First-principles data

* Cs<sub>3</sub>Er<sub>2</sub>Se<sub>6</sub>Sm in C2/m, no. 12: r2SCAN+rVV10 hole effective mass along [010] 0.55 m_e, effective hole mass parallel to a 0.55 m_e, hole effective mass perpendicular to the ab plane 4.0 m_e